DFT results

Q: What does r2SCAN+D4 give for orthorhombic mercury(II) fluoride (Pnma)?
A: The magnetic moment is 0.00 μB per atom.

Q: What does r2SCAN+U give for rhombohedral lanthanum cobalt gallium oxide (La2CoGaO6) (R-3)?
A: The magnetic moment is 0.00 μB per atom.

Task: estimate the r2SCAN+rVV10 result for rhombohedral cadmium tin telluride (CdSn4Te5) (R-3m).
Answer: magnetic moment 0.00 μB per atom

Q: What does r2SCAN+D4 give for SbNTeO7 (C2)?
A: The magnetic moment is 0.00 μB per atom.

Task: estimate the DFT-r2SCAN result for tetragonal lithium magnesium osmium silicide (LiMgOs2Si2) (P4mm).
Answer: magnetic moment 0.00 μB per atom

Task: estimate the DFT-r2SCAN result for trigonal potassium tantalum vanadium oxide (K3Ta3V2O14) (P31m).
Answer: magnetic moment 0.00 μB per atom

Task: estimate the r2SCAN+rVV10 result for monoclinic lead monoxide (P21/m).
Answer: magnetic moment 0.00 μB per atom

Task: estimate the DFT-r2SCAN result for cubic LaCd3 intermetallic (Fm-3m).
Answer: magnetic moment 0.00 μB per atom

Q: What does LAK give for tetragonal ScMg2CSb (P4/mmm)?
A: The magnetic moment is 0.00 μB per atom.

Task: estimate the DFT-PBEsol result for rhombohedral Na5Si(PO4)3 (R3c).
Answer: magnetic moment 0.00 μB per atom

Q: What does r2SCAN+rVV10 give for orthorhombic NaNbNF3 (Cmc21)?
A: The magnetic moment is 0.00 μB per atom.

Q: What does DFT-r2SCAN give for tetragonal Hf4PtAg intermetallic (P4/mmm)?
A: The magnetic moment is 0.00 μB per atom.

Task: estimate the r2SCAN+rVV10 result for MgPd2In2 (P-3m1).
Answer: magnetic moment 0.00 μB per atom

Task: estimate the BEEF-vdW result for rhombohedral lead indium iodide (PbInI3) (R-3).
Answer: magnetic moment 0.00 μB per atom

Q: What does DFT-r2SCAN give for Hf2AlC MAX phase (P63/mmc)?
A: The magnetic moment is 0.00 μB per atom.

Task: estimate the DFT-r2SCAN result for orthorhombic vanadium ruthenium boride (VRuB3) (Cmcm).
Answer: magnetic moment 0.00 μB per atom

Task: estimate the DFT-r2SCAN result for orthorhombic Ga2GeS5 (Imm2).
Answer: magnetic moment 0.00 μB per atom

Task: estimate the r2SCAN+rVV10 result for monoclinic KSbSe2 (C2/c).
Answer: magnetic moment 0.00 μB per atom

Q: What does DFT-r2SCAN give for rhombohedral Li6SrRh intermetallic (R-3m)?
A: The magnetic moment is 0.00 μB per atom.

Task: estimate the DFT-r2SCAN result for cubic calcium zirconium hydride (CaZrH6) (Pm-3).
Answer: magnetic moment 0.00 μB per atom

Task: estimate the DFT-r2SCAN result for cubic LiCu4In intermetallic (F-43m).
Answer: magnetic moment 0.00 μB per atom

Q: What does vdW-DF-cx give for tetragonal K7O2Br3 (I4/mmm)?
A: The magnetic moment is 0.00 μB per atom.

Task: estimate the DFT-r2SCAN result for tetragonal radium palladium phosphide (RaPd2P2) (P4/mmm).
Answer: magnetic moment 0.00 μB per atom

Task: estimate the DFT-r2SCAN result for tetragonal lutetium technetium silicide (LuTc2Si2) (I4/mmm) (remark: the magnetic order is undecided).
Answer: magnetic moment 0.10 μB per atom